{"compound": "tetragonal CaTiO3", "space_group": "I4/m", "system": "cell parameters taken from PbTiO3", "method": "r²SCAN", "remark": "doubtful", "effective mass of electrons [m_0]": 1.54}
{"compound": "CaRu2BGe2", "space_group": "P4/mmm", "method": "PET-OMAD-S (machine-learned potential)", "enthalpy of formation [eV atom⁻¹]": -0.50}
{"compound": "Ti2NbAl5", "space_group": "I4/mmm", "method": "LDA", "enthalpy of formation [eV atom⁻¹]": -0.40}
{"compound": "tetragonal La2Al4Si4ON", "space_group": "P4/mmm", "system": "cell parameters taken from La2Rh4Si4ON", "method": "MS1", "D(E) averaged from about 0.4 eV below to about 0.4 eV above E_F [states/eV per atom]": 0.508}